First-principles data

GGA-PBE predicts that monoclinic C5Nb6 (110) [C2/m] (4.5-Å-thick slab) has a density of states within about 0.2 eV of the Fermi level of 0.712 states/eV per atom.

GGA-PBEsol predicts that the (110) surface of HfWFe2 [P4/mmm] (8.5 Å film) (remark: doubtful) has a density of states within about 0.2 eV of the Fermi level of 0.795 states/eV per atom, a spin polarisation near the Fermi level of 29.36 % and a largest spin moment on one atom of 1.066 μB.

GGA-PBEsol gives a (0001) film of LaAu3 (about 7 Å thick, with Cd for the outermost La) a density of states within about 0.2 eV of the Fermi level of 0.297 states/eV per atom.

GGA-PBEsol gives monoclinic ordered Hf0.5Zr0.5Si (100) [P2_1/c] (12.2-Å-thick slab) a density of states within about 0.2 eV of the Fermi level of 0.471 states/eV per atom.

r²SCAN predicts that trigonal CHf2N2Zr (10-10) [P-3m1] (11.3-Å-thick slab) has a density of states within about 0.2 eV of the Fermi level of 0.238 states/eV per atom.

GGA-PBEsol gives orthorhombic chromium monoboride (001) [Cmcm] (10.1-Å-thick slab) (remark: doubtful) a density of states within about 0.2 eV of the Fermi level of 0.883 states/eV per atom.

GGA-PBEsol predicts that trigonal Mo2W [P-3m1] has a density of states within about 0.2 eV of the Fermi level of 0.563 states/eV per atom and a mean Fermi velocity of 7.550 10⁵ m/s.

WC predicts that the (100) surface of Co2C [Pnnm] (6.5 Å film) has a density of states within about 0.2 eV of the Fermi level of 1.008 states/eV per atom, a spin polarisation near the Fermi level of -51.53 % and a largest spin moment on one atom of 0.882 μB.

WC gives the (111) surface of beta-MgPd3 [Pm-3m] (9.0 Å film) a density of states within about 0.2 eV of the Fermi level of 0.911 states/eV per atom.

RPBE predicts that tetragonal CHfNTi (110) [P4/mmm] (9.0-Å-thick slab) has a density of states within about 0.2 eV of the Fermi level of 0.256 states/eV per atom.

optB86b-vdW predicts that cubic InLi (110) [Pm-3m] (18.9-Å-thick slab) has a density of states within about 0.2 eV of the Fermi level of 0.341 states/eV per atom.

GGA-PBEsol gives rhombohedral GeSb2Se2Te2 (10-11) [R-3m] (7.1-Å-thick slab) a density of states within about 0.2 eV of the Fermi level of 0.364 states/eV per atom.

r²SCAN predicts that L10 PdPt has a density of states within about 0.2 eV of the Fermi level of 1.793 states/eV per atom and a mean Fermi velocity of 3.345 10⁵ m/s.

DFT-LDA predicts that a (001)-cut slab of Al2Ti (thickness ~12 Å, Ga replacing the outermost Al atoms) has a density of states within about 0.2 eV of the Fermi level of 0.476 states/eV per atom.

GGA-PBE predicts that tetragonal ordered In0.6Ga0.4 (100) [I4/mmm] (6.9-Å-thick slab) (remark: doubtful) has a density of states within about 0.2 eV of the Fermi level of 0.360 states/eV per atom.

GGA-PBE predicts that trigonal Bi2NiPd (10-10) [P-3m1] (3.7-Å-thick slab) has a density of states within about 0.2 eV of the Fermi level of 1.026 states/eV per atom.